Calculated properties

r2SCAN + one-dimensional multiphonon theory with HSE06 coupling gives interstitial B in monoclinic HfO2 [P21/c] (net spin 0 μB at charge -1 and 1 μB at charge -2) (remark: one charge is never the lowest (negative U); from an extrapolated curve; such values missed their lab check badly, and real capture can be far faster) a direct multiphonon capture cross-section at 300 K (electron capture at charge -1) of 2.2e-20 cm².
r2SCAN + one-dimensional multiphonon theory with HSE06 coupling gives the point defect W<sub>i</sub> in wurtzite gallium nitride (overall spin moment 0 μB when the defect charge is +4, 1 μB when it is +3, metastable arrangement when it is +3) (remark: the carrier changes its orbital on the way; from an extrapolated curve; other routes probably dominate; such values missed their lab check badly, and real capture can be far faster) a direct multiphonon capture cross-section at 300 K (electron capture at charge +4) of 8.7e-15 cm².
HSE06 + one-dimensional multiphonon theory gives the point defect N<sub>Si</sub> in β-silicon nitride (net magnetization 1 μB (q = -2), 0 μB (q = -3)) (remark: the carrier changes its orbital on the way; from an extrapolated curve; other routes probably dominate; depends on where the coupling is taken; such values missed their lab check badly, and real capture can be far faster) a direct multiphonon capture cross-section at 300 K (hole capture at charge -3) of 4e-16 cm², a direct multiphonon capture cross-section at 150 K (hole capture at charge -3) of 4.8e-16 cm², a direct multiphonon capture cross-section at 450 K (hole capture at charge -3) of 6.5e-16 cm², a direct multiphonon capture coefficient at 300 K (hole capture at charge -3) of 4.7e-09 cm³/s and an activation energy of the capture cross-section near 300 K (hole capture at charge -3) of 0.01 eV.
HSE06 + one-dimensional multiphonon theory predicts that the point defect Tc<sub>Si</sub> in 4H-silicon carbide (at a hexagonal (h) Si lattice site, total spin moment 1 μB in the 0 charge state and 0 μB in the -1 charge state) (remark: other routes probably dominate; such values missed their lab check badly, and real capture can be far faster) has a direct multiphonon capture cross-section at 300 K (electron capture at charge 0) of 3.4e-18 cm², a direct multiphonon capture cross-section at 150 K (electron capture at charge 0) of 3.8e-18 cm², a direct multiphonon capture cross-section at 450 K (electron capture at charge 0) of 3.9e-18 cm², a direct multiphonon capture coefficient at 300 K (electron capture at charge 0) of 6.7e-11 cm³/s and an activation energy of the capture cross-section near 300 K (electron capture at charge 0) of 0.00 eV.
r2SCAN + one-dimensional multiphonon theory with HSE06 coupling gives the point defect Rh<sub>i</sub> in diamond cubic silicon [Fd-3m, No. 227] (net magnetization 2 μB (q = +1), 1 μB (q = 0)) (remark: such values missed their lab check badly, and real capture can be far faster) a direct multiphonon capture cross-section at 300 K (hole capture at charge 0) of 4e-15 cm².